Within TASK on r2SCAN geometries, Mg-doped GaN (P63mc, 2.78% of Ga sites substituted, 1.2×10²¹ cm⁻³) (neutral dopants on a regular lattice, r2SCAN cell of the dopant-free crystal, SOC off) (remark: not checked against measurements) is found to have a Fermi level penetration into the valence band (rigid bands of the pure host, same hole density) of 0.164 eV and a density of states at the Fermi energy for a rigid-band model of the pristine host with equal hole density of 1.2e+22 per eV per cm³.
Within HSE06 ΔSCF on r2SCAN+rVV10 geometries, a C atom (bonded to H and 2 N) of intact adsorbed imidazole on dehydrated a-SiO2 (strained, exposed Si sites, 1.4 free OH nm⁻²) (at a coverage of 0.69/nm²) (remark: its lab check passed, but had no case like this; one small patch, and a learned potential made the glass; the surface is metastable, as it has a lower form) is found to have a C 1s BE (vs. E_vac of the adsorbate-free surface, one-point calibration to experiment) of 293.91 eV.
Interstitial Ti in β-Si3N4 [P63/m] (charge 0, spin 1, about Ci symmetry, nucleus: Si with 4 N at 1.74 to 1.76 Å, 2.71 Å from the atom with the most spin, mean of 2 alike) was studied in HSE06 (remark: this charge is never the stable one), where its local spin population from Voronoi analysis equals -0.017 electrons, its s-projected spin magnetization within the atom's PAW sphere equals -0.003 electrons, its p-projected spin magnetization within the atom's PAW sphere equals -0.006 electrons and its d-projected spin magnetization within the atom's PAW sphere equals -0.003 electrons.
The etch step HF(g) → F (on 1 W) + H (on 2 W) (HF breaking its H-F bond) on adsorbate-free W(110) (cell area 1.13 nm²) was studied in r2SCAN+rVV10 (remark: not checked against measurements), where its barrier height measured from the adsorbed state equals 0.09 eV, its transition state energy with respect to the separated reactants equals -0.33 eV and its transition-state energy relative to the final state, E_TS − E_FS equals 1.70 eV.
An O atom (of a hydroxyl; neighbours Ga at 1.95 Å (which has 5 O), In at 2.29 Å (5 O); H at 0.972 Å; 0.97 Å from the defect) at interstitial H (charge -1; as a hydroxyl; nearest metals Ga at 2.4 Å, In at 2.5 Å, In at 2.8 Å, Ga at 2.9 Å and Ga at 3.0 Å) in a-InGaO (In:Ga = 1:2) was studied in HSE06 ΔSCF on r2SCAN geometries (remark: a learned potential made the glass; it may ionize in a larger cell; metals trap two of the electrons, and in HSE06 such forms are almost never as stable as charge +1; without the cell's charged background, about 0.2 eV higher per unit of positive charge), where its O 1s core-level binding energy shift relative to the O average in the defect-free film equals 1.14 eV.
Sn on In's site next to a vacancy of Zn in InGaZnO4 [P2/m] (Ga and Zn ordered in rows, charge -1, on the In site with 6 O at 2.17 to 2.23 Å) was studied in r2SCAN, where its Bader charge on a single O atom at 1.0 Å from the defect centre equals -1.22 e, its Bader charge on a single O atom at 2.2 Å from the defect centre equals -1.27 e, its ⟨q_Bader⟩ over 2 O atoms at 2.5 Å from the defect centre equals -1.30 e, its Bader charge on a single In atom at 2.9 Å from the defect centre equals 1.93 e, its Bader charge on a single Zn atom at 2.9 Å from the defect centre equals 1.33 e and its Bader charge on a single O atom at 3.0 Å from the defect centre equals -1.29 e.
Within r2SCAN+rVV10, the reaction Ru(C6H6)(chd) → C12H13Ru* + H* (by C-H scission; Ru(C6H6)(chd) = (benzene)(1,3-cyclohexadiene)ruthenium) at a full inhibitor layer of aniline (bound by aniline → C6H6N* + ½ H2; 1.9 per nm²) on bare Ru(0001) (1.57 nm² cell) (remark: not checked against measurements; a spectator ligand has slipped on or left its metal; an unconfirmed saddle; the top may be a constrained point on the way into the layer) is found to have an E_TS relative to the separated reactants of 0.07 eV, a barrier height measured from the adsorbed state of 1.14 eV and a shift of the transition-state energy by the inhibitor, inhibited less uninhibited surface, each at its best site of 3.19 eV.
the gas-phase reaction SiMe2(NMe2)2 + NH3 → SiMe2(NH2)(NMe2) + HNMe2 was studied in transition-state theory on ωB97M(2)//PBE0-D3(BJ) (remark: not checked against measurements; the barrier from the reactants' complex may be much higher), where its log10(k′/s⁻¹), with k′ the pseudo-first-order rate constant at 100 Pa co-reactant and 200 °C equals -13.8, its log10(k′/s⁻¹), with k′ the pseudo-first-order rate constant at 100 Pa co-reactant and 300 °C equals -11.0 and its log10(k′/s⁻¹), with k′ the pseudo-first-order rate constant at 100 Pa co-reactant and 400 °C equals -9.1.
Within ωB97X-D3(BJ), gaseous NbS2⁻ (triplet, anion of: niobium disulfide) is found to have a harmonic frequency ω_1 (of 3 modes, lowest first) of 123 cm⁻¹, a harmonic frequency ω_2 (of 3 modes, lowest first) of 512 cm⁻¹ and a harmonic frequency ω_3 (of 3 modes, lowest first) of 522 cm⁻¹.
A top Al atom (originally bonded to 5 F) carrying 1 acac (the surface has 1 F fewer) on α-AlF3(01-12) at its fivefold site (1.92 nm² cell) was studied in r2SCAN+rVV10, where its Bader charge on Al equals 2.66 e, its overall QTAIM (Bader) charge of the ligands equals -0.81 e, its Al atom outward displacement equals 0.23 angstrom, its shortest Al–surface bond length equals 1.79 angstrom and its number of unbroken bonds between the Al atom and the surface equals 5.
Within RPBE ΔSCF on r2SCAN+rVV10 geometries, an O atom (bonded to H and C, and to Ru of the surface) of intact adsorbed EtCOOH on bare (110) face of RuAl (at a coverage of 1.00/nm²) (remark: its lab check passed, but had no case like this) is found to have an O 1s core-level binding energy relative to E_F (calibrated against one experimental peak) of 533.17 eV.
Within r2SCAN+rVV10, initially bare Si0.5Ge0.5(100), with buckled dimers (p(2×2)), after adsorbing 4.9 HCl per nm² (1.23 nm² cell) (remark: a rebuilt layer, which a real surface needn't reach; from a provisional projection; one random arrangement of the alloy) is found to have an avg. ICOHP of intact Si–Ge/Si–Si back bonds, before modification, surface Si binding 1 added H of -5.48 eV and an average ICOHP of intact back bonds to Ge and Si after modification, for surface Si bonded to 1 added H of -5.43 eV.
Within r2SCAN+rVV10, one He atom in Al2SiO5 glass (TS at one cell's bottleneck, 3 Al/3 Si/6 O ring, center 1.71 Å from nearest undisplaced glass atom, min. contact He–O 2.24 Å) (remark: a learned potential made the glass) is found to have a Bader atomic charge Q(He) of -0.03 e, a maximum host-atom displacement of 0.56 angstrom and a glass deformation energy E_def of 0.23 eV.
Within DD-RSH-CAM, substitutional Li on the Mg site in rutile MgF2 (remark: a lower state may be missing; this method missed its lab check on levels) is found to have a luminescence band width at 300 K for capture of an electron by the defect with charge 0 of 0.98 eV.
Within r2SCAN + Landauer transport, the Σ17 (223)[1-10] symmetric tilt grain boundary in L12 Al3Sc (remark: this method missed its lab check on pure metals' clean boundaries) is found to have an ASR (area-specific resistance) of 1.57 fΩ m², an average electron reflection coefficient of 46.4 % and a G/A (Landauer) of 0.2964 ×10¹⁵ S/m².
A Si atom (bonded to 3 H and N; one of 2 alike) of intact adsorbed trisilylamine on bare alpha-Al2O3 (0001) (at a coverage of 0.73/nm²) was studied in r2SCAN ΔSCF on r2SCAN+rVV10 geometries (remark: not checked against measurements; at best metastable, as a reacted form is lower), where its Si 2p3/2 core-level shift (CLS) referenced to Si coordinated by 3 H and N in gas-phase SiH3(NSi2H6) equals -0.84 eV, its initial-state part of the Si 2p3/2 shift (relative to Si bonded to 3 H and N in gaseous SiH3(NSi2H6)) equals 0.07 eV and its final-state (screening) part of the Si 2p3/2 shift (relative to Si bonded to 3 H and N in gaseous SiH3(NSi2H6)) equals -0.91 eV.
Within optB88-vdW//r2SCAN+rVV10, the reaction Si-H* + Hf(MeCp)2Me(OMe) → Si-OMe* + HfH(MeCp)2Me (Hf(MeCp)2Me(OMe) = methoxo(methyl)bis(methylcyclopentadienyl)hafnium) on H-capped silicon (100)-(2×1) surface, one H on each atom of the dimers (supercell area of 1.18 nm²) (remark: not checked against measurements) is found to have an E(separated products) − E(separated reactants) of 0.66 eV.
the gas-phase reaction AlH2(NiPr2) → AlH2 + NiPr2 was studied in CCSD(T)//PBE0-D3(BJ) (remark: not checked against measurements), where its bond dissociation enthalpy at 298 K equals 393.0 kJ/mol.
PtCl2(CO)2 + Al(CH3)3 → Pt(CH3)Cl(CO)2 + Al(CH3)2Cl (gas-phase ligand exchange) was studied in transition-state theory with Eckart tunneling on ωB97M-V//ωB97X-D3(BJ) (remark: not checked against measurements; overstated, as the saddle lies below the reactants), where its log₁₀[k_∞(100 °C)/(cm³ molec⁻¹ s⁻¹)] equals -15.5, its log₁₀[k_∞(200 °C)/(cm³ molec⁻¹ s⁻¹)] equals -15.5, its log₁₀[k_∞(300 °C)/(cm³ molec⁻¹ s⁻¹)] equals -15.4 and its log₁₀[k_∞(400 °C)/(cm³ molec⁻¹ s⁻¹)] equals -15.3.
The reaction B-N + HF → B-F + H-N of one molecule with one B-N bond in a-BN (sp²) (pre-reaction complex at one 1.48 Å bond chosen for its low TS energy, attacked B coordinated by 3 N, leaving N by 3 B at 102° and 143° to that bond) was studied in r2SCAN+rVV10 (remark: the glass is a bond-switching model), where its q_Bader(attacked B) equals 2.29 e, its partial charge (Bader) on the leaving N equals -2.24 e, its Bader charge on the F atom of the molecule equals -0.80 e and its QTAIM charge of the transferred H atom equals 0.72 e.
Within HSE06 on r2SCAN geometries, an O atom (bonded to 3 In; 3.49 Å from the defect) at an O vacancy (charge 0; the missing O was bonded to 2 In and 1 Ga; nearest metals In at 1.6 Å, In at 1.8 Å, In at 2.7 Å, Ga at 2.8 Å and Ga at 3.4 Å) in amorphous oxide with a metal composition of In:Ga:Zn = 2:1:1 (remark: such values missed their lab check; a learned potential made the glass) is found to have a ¹⁷O NMR quadrupolar coupling parameter C_Q of 4.52 MHz.
An In atom (bonded to 5 O; 3.83 Å from the defect) at an O vacancy (charge 0; the missing O was bonded to 2 Ga and 1 Zn; nearest metals Ga at 1.3 Å, Ga at 1.3 Å, Zn at 3.0 Å, Zn at 3.0 Å and Zn at 3.5 Å) in amorphous oxide with a metal composition of In:Ga:Zn = 1:3:6 was studied in r2SCAN (remark: not checked against measurements; a learned potential made the glass; includes a lasting rearrangement of the glass; with the core hole its sign may differ), where its initial-state In 1s core-level binding energy shift relative to the In average in the defect-free film equals 0.03 eV and its initial-state indium 1s core-electron binding energy minus that of the same atom without the defect equals -0.17 eV.
An O atom (bonded to 2 Ga and 2 Zn; 2.60 Å from the defect) at an O vacancy holding one H (charge +1; as H on metal; the missing O was bonded to 3 Ga; nearest metals Ga at 1.9 Å, Ga at 2.4 Å, Ga at 2.6 Å, Ga at 3.0 Å and Zn at 3.3 Å) in a-GaZnO (Ga:Zn = 2:1) was studied in LAK on r2SCAN geometries (remark: such values missed their lab check; a learned potential made the glass; includes a lasting rearrangement of the glass), where its ¹⁷O NMR quadrupolar coupling parameter C_Q equals 3.01 MHz.
A Zn atom (bonded to 4 O; 3.22 Å from the defect) at interstitial H (charge -1; as H on metal; nearest metals Zn at 1.7 Å, In at 1.8 Å, Zn at 2.6 Å, Ga at 3.2 Å and Zn at 3.2 Å) in amorphous oxide with a metal composition of In:Ga:Zn = 1:1:4 was studied in r2SCAN (remark: such values missed their lab check; a learned potential made the glass; usually not the lowest form at this charge), where its electric quadrupole interaction constant C_Q(⁶⁷Zn) equals 15.8 MHz and its asymmetry parameter of the nuclear quadrupole interaction equals 0.36.